Calculated properties

Formula, Symmetry, Case, Functional, Remark, Largest paramagnetic-state d-shell local moment at long times [Bohr magnetons], Highest instantaneous on-site magnetic moment of the d electrons [Bohr magnetons]
hexagonal hafnium diboride, -, "substitutional Ti impurity at the Hf site (Ti_Hf), 1 in every 8 substituted", PBEsol+DMFT, -, 0.031, 1.543
Co2PtCu2, C2/m, "substitutional Ag impurity at the Cu site (Ag_Cu), 1 in every 14 substituted", PBEsol+DMFT, "doubtful: the cells may differ in a second way, such as a distortion that only some of them made, so their differences needn't come from the stated change", 1.493, 1.823